PBEsol run on Fe6Co2PtNi3 (Pm) finished: magnetic moment per atom = 1.8 μ_B/atom